When an O atom (bonded to 2 Ga and 1 Zn at 1.87 to 2.00 Å) in a-InGaZnO4 obtained at a quenching rate of 270 K ps⁻¹ (defect-free, melt-quenched sample 3) is calculated with DFT (r2SCAN) (remark: such values missed their lab check; a learned potential made the glass), the C_Q(¹⁷O) is 5.58 MHz and the electric field gradient asymmetry parameter is 0.29.